{"compound": "SrCa₂Al", "space_group": "P4/mmm", "system": "V(Al)× center, calculated in a cell of 32 atoms", "method": "GGA-PBEsol", "electronic density of states near the Fermi level (within about 0.4 eV) [states/eV per atom]": 0.977}
{"compound": "RhGaSe3", "space_group": "P21/m", "method": "LDA", "remark": "doubtful", "hole eff. mass (directional harmonic avg.) [m₀]": 1.829}
{"compound": "Y₄Sb₃S", "space_group": "Cmmm", "system": "Yᵢ× center, calculated in a cell of 32 atoms", "method": "r²SCAN", "electronic density of states near the Fermi level (within about 0.4 eV) [states/eV per atom]": 0.352}
{"compound": "RhPt₂Ni₂Al₅", "system": "(110)-oriented slab, ca. 8 Å thick, in the ordered crystal's own setting", "method": "HSE", "electronic density of states near the Fermi level (within about 0.2 eV) [states/eV per atom]": 0.285}
{"compound": "Bi2Se3O10", "space_group": "C2/c", "system": "Mn substituting for Se (3-fold site), 1 in 6", "method": "r2SCAN+rVV10", "remark": "doubtful: it includes the strain energy of another functional's geometry", "substitutional energy [eV]": -2.31}
{"compound": "Ti₆MoCu", "space_group": "I4/mmm", "system": "(100) slab, 8.6 Å thick", "method": "HSE", "vacuum work function [eV]": 3.91}
{"compound": "Hf9Zr3N5F", "space_group": "P1", "system": "far pair", "method": "PET-OMat-S (machine-learned potential)", "energy change ΔE on forming the pair from isolated defects [eV]": -0.055}
{"compound": "Ni₂Sn₂Sb", "space_group": "P1̄", "method": "GGA-PBEsol", "a-axis length [angstrom]": 3.980, "unit-cell parameter b [angstrom]": 5.139, "cell parameter along the c axis [angstrom]": 9.090}
{"compound": "La₄AgAu₃", "space_group": "Pm", "method": "r²SCAN", "formation energy per atom [eV atom⁻¹]": -0.76}
{"compound": "Sr₃ZnPtO₆", "space_group": "R3̄c", "system": "Ga(Zn) center, site fraction 1/4", "method": "GGA-PBEsol", "cell spin magnetic moment [μ_B]": 1, "maximum atom-resolved spin moment [μ_B]": 0.245}
{"compound": "TaCoGe", "space_group": "F4̄3m", "system": "Ni(Co) center, site fraction 1/8", "method": "BEEF-vdW", "substitutional energy [eV]": 0.84}
{"compound": "BeSe", "system": "As(Se) center in a sheet, dopant: As, 5.56%", "method": "HSE", "calculated largest gap near EF [eV]": 3.424, "calculated energy gap between occupied and unoccupied states [eV]": 0.000}